The (110) surface of Nb8Ni in I4/mmm (13.5 Å film) was studied in HSE06, where its density of states N(E) averaged over approximately E_F ± 0.2 eV equals 0.922 states/eV per atom.

Within BEEF-vdW, RuMgO4(001) surface in #13 (12.6 Å film) is found to have a density of states N(E) averaged over approximately E_F ± 0.2 eV of 0.662 states/eV per atom.